Calculated properties

Calculations on the (110) surface of RhCoAl2 in P4/mmm (4.2 Å film) with DFT-PBEsol yield a density of states within about 0.2 eV of the Fermi energy of 1.018 states/eV per atom, a near-EF spin polarization of -42.76 % and a largest on-site spin moment of 0.760 μB.
With DFT (LDA), we obtain for Ga substituting for Sn (4-fold site) in Sn3N4 in I41/amd (1 in 12) a total magnetic moment per cell of 0.997 μB and a largest on-site spin moment of 0.085 μB.
With DFT-PBEsol, we obtain for a Ga3As2Sb(010) slab in Imm2 (18.6 Å film) a surface formation energy of 0.7 J/m^2.
With DFT-PBEsol, we obtain for the point defect F_O (next to 1 Si and 2 Ti) in titanium orthosilicate in Cmmm (6.25% F) a length of lattice vector a of 6.340 Å, a b-axis lattice constant of 6.289 Å, a c-axis lattice parameter of 2.767 Å, an average of the 3 shortest interatomic distances from the doping site of 2.038 Å and a change in average atomic volume of 0.950 %.
With DFT-PBEsol, we obtain for a neutral Mg vacancy in antifluorite Mg2Ge in Fm-3m (24-atom cell, Mg-rich) (remark: doubtful) an E_f of 1.7 eV.
Calculations on a CoAg(11-20) slab in P-6m2 (4.1 Å film) with DFT-PBE yield a mean distance to the closest neighbouring atom of 2.475 Å, a film thickness measured between the outermost atomic centers of 2.960 Å and a minimum interatomic distance of 2.107 Å.
With PET-OMat-S (machine-learned potential), we obtain for L10 NiPt in P4/mmm a cell volume per atom of 13 Å³/atom.
With DFT-PBEsol, we obtain for a TiTaAl4(010) slab in Amm2 (7.8 Å film) an E_vac − EF of 4.4 eV.